{"compound": "SrB4S7", "space_group": "Pmn2_1", "method": "DFT (r2SCAN)", "mean on site force constant (Sr) [N/m]": 45, "mean on site force constant (B) [N/m]": 243, "mean on site force constant (S) [N/m]": 220}
{"compound": "corundum-type Mg4Ta2O9", "method": "DFT (r2SCAN)", "mean on site force constant (Mg) [N/m]": 163, "mean on site force constant (Ta) [N/m]": 597, "mean on site force constant (O) [N/m]": 236}
{"compound": "MgZn2TeO6", "space_group": "C2/c", "method": "DFT (r2SCAN)", "mean on site force constant (Mg) [N/m]": 177, "mean on site force constant (Zn) [N/m]": 180, "mean on site force constant (Te) [N/m]": 747, "mean on site force constant (O) [N/m]": 243}
{"compound": "Pt3O4", "space_group": "Pm-3n", "method": "DFT (r2SCAN)", "mean on site force constant (Pt) [N/m]": 453, "mean on site force constant (O) [N/m]": 295}
{"compound": "rhombohedral LaCrO3", "method": "r2SCAN+U", "mean on site force constant (La) [N/m]": 174, "mean on site force constant (Cr) [N/m]": 379, "mean on site force constant (O) [N/m]": 188}
{"compound": "W3MoTe6Se2", "space_group": "P-6m2", "method": "r2SCAN+rVV10", "mean on site force constant (W) [N/m]": 298, "mean on site force constant (Mo) [N/m]": 283, "mean on site force constant (Te) [N/m]": 179, "mean on site force constant (Se) [N/m]": 176}
{"compound": "Heusler LuPd2Sn", "method": "DFT (r2SCAN)", "mean on site force constant (Lu) [N/m]": 126, "mean on site force constant (Pd) [N/m]": 48, "mean on site force constant (Sn) [N/m]": 105}
{"compound": "Rb2CoS2", "space_group": "Ibam", "method": "r2SCAN+rVV10", "mean on site force constant (Rb) [N/m]": 34, "mean on site force constant (Co) [N/m]": 121, "mean on site force constant (S) [N/m]": 91}
{"compound": "Mg2Al3TiS8", "space_group": "R-3m", "method": "DFT (r2SCAN)", "mean on site force constant (Mg) [N/m]": 118, "mean on site force constant (Al) [N/m]": 126, "mean on site force constant (Ti) [N/m]": 158, "mean on site force constant (S) [N/m]": 142}
{"compound": "Zn2Ge3O8", "space_group": "C2/m", "method": "DFT (r2SCAN)", "mean on site force constant (Zn) [N/m]": 151, "mean on site force constant (Ge) [N/m]": 448, "mean on site force constant (O) [N/m]": 262}
{"compound": "CuGeS3", "space_group": "P2_1/m", "method": "r2SCAN+rVV10", "mean on site force constant (Cu) [N/m]": 117, "mean on site force constant (Ge) [N/m]": 243, "mean on site force constant (S) [N/m]": 143}
{"compound": "Fe2Pt2O7", "space_group": "Fd-3m", "method": "r2SCAN+U", "mean on site force constant (Fe) [N/m]": 120, "mean on site force constant (Pt) [N/m]": 754, "mean on site force constant (O) [N/m]": 267}
{"compound": "hexagonal InGaO3", "space_group": "P63/mmc", "method": "DFT (r2SCAN)", "mean on site force constant (In) [N/m]": 262, "mean on site force constant (Ga) [N/m]": 299, "mean on site force constant (O) [N/m]": 215}
{"compound": "NaC2O3N2H3", "space_group": "P2_1/m", "method": "DFT (r2SCAN)", "mean on site force constant (Na) [N/m]": 49, "mean on site force constant (C) [N/m]": 829, "mean on site force constant (O) [N/m]": 371, "mean on site force constant (N) [N/m]": 715, "mean on site force constant (H) [N/m]": 237}
{"compound": "BaGaTaO5", "space_group": "C2/c", "method": "DFT (r2SCAN)", "mean on site force constant (Ba) [N/m]": 134, "mean on site force constant (Ga) [N/m]": 334, "mean on site force constant (Ta) [N/m]": 478, "mean on site force constant (O) [N/m]": 216}
{"compound": "CsIO3", "space_group": "Pmn2_1", "method": "DFT (r2SCAN)", "mean on site force constant (Cs) [N/m]": 34, "mean on site force constant (I) [N/m]": 643, "mean on site force constant (O) [N/m]": 201}
{"compound": "pseudowollastonite-type SrSiO3", "method": "DFT (r2SCAN)", "mean on site force constant (Sr) [N/m]": 116, "mean on site force constant (Si) [N/m]": 759, "mean on site force constant (O) [N/m]": 306}
{"compound": "Rb2In3", "space_group": "I4/mmm", "method": "DFT (r2SCAN)", "mean on site force constant (Rb) [N/m]": 18, "mean on site force constant (In) [N/m]": 68}
{"compound": "Sc3Ir4Sn", "space_group": "R-3m", "method": "DFT (r2SCAN)", "mean on site force constant (Sc) [N/m]": 168, "mean on site force constant (Ir) [N/m]": 144, "mean on site force constant (Sn) [N/m]": 168}
{"compound": "Na3AgS2", "space_group": "Ibam", "method": "DFT (r2SCAN)", "mean on site force constant (Na) [N/m]": 42, "mean on site force constant (Ag) [N/m]": 83, "mean on site force constant (S) [N/m]": 94}
{"compound": "MgAg2Zn", "space_group": "Fm-3m", "method": "DFT (r2SCAN)", "mean on site force constant (Mg) [N/m]": 79, "mean on site force constant (Ag) [N/m]": 62, "mean on site force constant (Zn) [N/m]": 60}
{"compound": "fluoroperovskite CsCaF3", "method": "DFT (r2SCAN)", "mean on site force constant (Cs) [N/m]": 40, "mean on site force constant (Ca) [N/m]": 162, "mean on site force constant (F) [N/m]": 66}
{"compound": "MoO3", "space_group": "P6_3", "method": "DFT (r2SCAN)", "mean on site force constant (Mo) [N/m]": 704, "mean on site force constant (O) [N/m]": 261}
{"compound": "Cu4CoGe2S7", "space_group": "C2", "method": "DFT (r2SCAN)", "mean on site force constant (Cu) [N/m]": 71, "mean on site force constant (Co) [N/m]": 135, "mean on site force constant (Ge) [N/m]": 215, "mean on site force constant (S) [N/m]": 159}
{"compound": "La4N2Te3", "space_group": "C2/m", "method": "r2SCAN+rVV10", "mean on site force constant (La) [N/m]": 142, "mean on site force constant (N) [N/m]": 139, "mean on site force constant (Te) [N/m]": 72}
{"compound": "Cs2SiSe4", "space_group": "C2/m", "method": "r2SCAN+rVV10", "mean on site force constant (Cs) [N/m]": 26, "mean on site force constant (Si) [N/m]": 260, "mean on site force constant (Se) [N/m]": 115}
{"compound": "Pd", "method": "DFT (r2SCAN)", "mean on site force constant (Pd) [N/m]": 135}
{"compound": "GeSb2Se4", "space_group": "R3m", "method": "r2SCAN+rVV10", "mean on site force constant (Ge) [N/m]": 75, "mean on site force constant (Sb) [N/m]": 81, "mean on site force constant (Se) [N/m]": 71}
{"compound": "Gd11Y5O24", "space_group": "C2", "method": "DFT (r2SCAN)", "mean on site force constant (Gd) [N/m]": 243, "mean on site force constant (Y) [N/m]": 225, "mean on site force constant (O) [N/m]": 153}
{"compound": "La2MnCuAs2O2", "space_group": "P-4m2", "method": "DFT (r2SCAN)", "mean on site force constant (La) [N/m]": 166, "mean on site force constant (Mn) [N/m]": 118, "mean on site force constant (Cu) [N/m]": 61, "mean on site force constant (As) [N/m]": 107, "mean on site force constant (O) [N/m]": 130}
{"compound": "Ca2Cr3O8", "space_group": "P-1", "method": "r2SCAN+U", "mean on site force constant (Ca) [N/m]": 137, "mean on site force constant (Cr) [N/m]": 409, "mean on site force constant (O) [N/m]": 213}
{"compound": "Li3LaY2Se6", "space_group": "C2/m", "method": "DFT (r2SCAN)", "mean on site force constant (Li) [N/m]": 13, "mean on site force constant (La) [N/m]": 129, "mean on site force constant (Y) [N/m]": 121, "mean on site force constant (Se) [N/m]": 84}